Computed values

1. tetragonal Mo4N3 (space group No. 139): GGA-PBEsol mean atomic volume 10.8 Å³ per atom